Simulation summary

| Crystal | System | Theory | Remark | Result |
|---|---|---|---|---|
| O vacancy near the interface of HfO2/SiO2 on Si(001) (model 2) | 1.1 Å into the amorphous HfO2 from interface 3, the second interface of SiO2 with HfO2, at a site bonded to 2 Hf + 1 Si | HSE | one site in one model; includes a wider rearrangement of the stack; not converged with the cell's size; a lower structure may be missing; this method missed its lab check | energy of the +2/0 charge transition level above the valence-band maximum of silicon 0.71 eV; E$_C$ − E$_t$ (+2/0, Si) 0.42 eV; thermodynamic charge-state transition energy (+2/0) measured from the valence band top of amorphous HfO$_2$ 3.53 eV; (+2/0) charge transition level below the CBM of amorphous HfO$_2$ 2.02 eV; thermodynamic charge-state transition energy (+2/0) measured from the valence band top of amorphous SiO$_2$ 4.29 eV; (+2/0) charge transition level below the CBM of amorphous SiO$_2$ 3.18 eV |
| N on Si's site near the interface of SiO2 on Si(001) (model 2) | 0.8 Å into the amorphous SiO2 from interface 1 | HSE | one site in one model; includes a wider rearrangement of the stack; its rebonding leaves an atom further out short of a bond; its depth differs with its charge; this method missed its lab check | energy of the +1/-1 charge transition level above the valence-band maximum of silicon 0.92 eV |